First-principles data

the Boltzmann equation for a metal (on r²SCAN's electron-phonon coupling, with PBEsol's spin-orbit correction) gives Rb<sub>3</sub>Au<sub>3</sub>Zn<sub>4</sub> intermetallic (space group P-3m1, No. 164) a r2SCAN electron mean free path at 300 K, including any spin-orbit correction of 10.8 nm, an intrinsic (phonon-limited) resistivity ρ<sub>e</sub>-ph at T = 300 K (r²SCAN plus SOC correction, if any) of 23.24 μΩ-cm, a 300 K resistivity of 8-nm-wide square nanowires from r2SCAN, corrected for spin-orbit interaction where applicable of 26.3 μΩ-cm, a τ<sub>Drude</sub> (300 K, r2SCAN, SOC-corrected where applicable) of 10.8 fs, a resistivity anisotropy ρ<sub>max</sub>/ρ<sub>min</sub> of 169.75 and an electrical resistivity due to phonon scattering at 300 K along the least resistive direction of 15.54 μΩ-cm. phonons alone in r²SCAN, at 300 K predicts that Mo<sub>10</sub>Si<sub>5</sub>P (space group I422, No. 97) has a r2SCAN electron mean free path at 300 K, including any spin-orbit correction of 2.5 nm and a phonon-limited electrical resistivity at 300 K of 64.35 μΩ-cm. phonons alone in r²SCAN, at 300 K gives In<sub>3</sub>Se<sub>4</sub> (indium selenide) (space group R-3m, No. 166) a r2SCAN electron mean free path at 300 K, including any spin-orbit correction of 5.1 nm and an intrinsic (phonon-limited) resistivity ρ<sub>e</sub>-ph at T = 300 K (r²SCAN plus SOC correction, if any) of 99.30 μΩ-cm. the Boltzmann equation for a metal (on r²SCAN's electron-phonon coupling, with PBEsol's spin-orbit correction) predicts that HfTiN (hafnium titanium nitride) (space group Cmmm, No. 65) has a r2SCAN electron mean free path at 300 K, including any spin-orbit correction of 5.1 nm, an intrinsic (phonon-limited) resistivity ρ<sub>e</sub>-ph at T = 300 K (r²SCAN plus SOC correction, if any) of 31.92 μΩ-cm, a 300 K resistivity of 8-nm-wide square nanowires from r2SCAN, corrected for spin-orbit interaction where applicable of 23.0 μΩ-cm, a τ<sub>Drude</sub> (300 K, r2SCAN, SOC-corrected where applicable) of 11.1 fs, a resistivity along the most resistive direction divided by that along the least resistive (r²SCAN, any spin-orbit correction included) of 3.15 and a phonon-limited resistivity at 300 K along the most conductive direction (r2SCAN, with any spin-orbit correction) of 17.45 μΩ-cm. the Boltzmann equation for a metal (on r²SCAN's electron-phonon coupling, with PBEsol's spin-orbit correction) predicts that CaHf<sub>3</sub>B<sub>8</sub> (calcium hafnium boride) (space group P6/mmm, No. 191) has a r2SCAN electron mean free path at 300 K, including any spin-orbit correction of 15.7 nm, a phonon-limited electrical resistivity at 300 K of 18.11 μΩ-cm, a 300 K resistivity of 8-nm-wide square nanowires from r2SCAN, corrected for spin-orbit interaction where applicable of 37.1 μΩ-cm, a τ<sub>Drude</sub> (300 K, r2SCAN, SOC-corrected where applicable) of 24.7 fs, a resistivity along the most resistive direction divided by that along the least resistive (r²SCAN, any spin-orbit correction included) of 1.19 and a phonon-limited resistivity at 300 K along the most conductive direction (r2SCAN, with any spin-orbit correction) of 16.22 μΩ-cm. the Boltzmann equation for a metal (on r²SCAN's electron-phonon coupling, with PBEsol's spin-orbit correction) gives In<sub>5</sub>Te<sub>6</sub> (indium telluride) (space group C2/m, No. 12) a r2SCAN electron mean free path at 300 K, including any spin-orbit correction of 8.0 nm, an intrinsic (phonon-limited) resistivity ρ<sub>e</sub>-ph at T = 300 K (r²SCAN plus SOC correction, if any) of 38.81 μΩ-cm, a 300 K resistivity of 8-nm-wide square nanowires from r2SCAN, corrected for spin-orbit interaction where applicable of 68.5 μΩ-cm, a τ<sub>Drude</sub> (300 K, r2SCAN, SOC-corrected where applicable) of 8.5 fs, a resistivity anisotropy ρ<sub>max</sub>/ρ<sub>min</sub> of 1.29 and an electrical resistivity due to phonon scattering at 300 K along the least resistive direction of 33.62 μΩ-cm. phonons alone in r²SCAN, at 300 K predicts that CoGa<sub>4</sub> intermetallic (space group R-3m, No. 166) has a r2SCAN electron mean free path at 300 K, including any spin-orbit correction of 10.6 nm and an intrinsic (phonon-limited) resistivity ρ<sub>e</sub>-ph at T = 300 K (r²SCAN plus SOC correction, if any) of 11.02 μΩ-cm. the Boltzmann equation for a metal (on r²SCAN's electron-phonon coupling, with PBEsol's spin-orbit correction) gives Ca<sub>2</sub>Au<sub>5</sub>Zn<sub>5</sub> intermetallic (space group Pmmm, No. 47) a r2SCAN electron mean free path at 300 K, including any spin-orbit correction of 6.2 nm, an intrinsic (phonon-limited) resistivity ρ<sub>e</sub>-ph at T = 300 K (r²SCAN plus SOC correction, if any) of 22.03 μΩ-cm, a 300 K resistivity of 8-nm-wide square nanowires from r2SCAN, corrected for spin-orbit interaction where applicable of 22.0 μΩ-cm, a τ<sub>Drude</sub> (300 K, r2SCAN, SOC-corrected where applicable) of 6.3 fs, a resistivity anisotropy ρ<sub>max</sub>/ρ<sub>min</sub> of 2.19 and an electrical resistivity due to phonon scattering at 300 K along the least resistive direction of 14.49 μΩ-cm.